DFT results

SnPt3 [Pmmn] / DFT (r2SCAN) / density of states within about 0.2 eV of the Fermi energy: 0.397 states/eV per atom
InCr4Mo [F-43m] / DFT-LDA / density of states within about 0.2 eV of the Fermi energy: 0.727 states/eV per atom
HgPb3Te4 [P4/mmm], under an applied pressure of 4 GPa / SCAN (remark: doubtful: the average over energy may be far from the value at the Fermi level itself, and can even change the other way) / density of states within about 0.2 eV of the Fermi energy: 0.321 states/eV per atom
Ni8Si [I4/mmm] / PBEsol+SOC / density of states within about 0.2 eV of the Fermi energy: 1.262 states/eV per atom / maximum local spin moment: 0.331 μB / maximum absolute local orbital moment: 0.022 μB